- Al3Co2Fe(110) slab (P4/mmm), 6.0 Å thin film: DFT (r2SCAN) (remark: doubtful) specific surface energy 2.08 J/m2
- Rh7CoW (Fmm2): r2SCAN+rVV10 magnetic moment 0.16 μB per atom
- Sn3CdSe4 (R-3m), neutral vacancy on the Se sublattice (next to 3 Cd and 3 Sn), 32-atom cell, chemical potentials of the pure elements: DFT (PBEsol) defect formation energy 2.15 eV
- CdCl2-type nickel(IV) oxide, free-standing 2D crystal, 4-layer: TASK IP 8.47 eV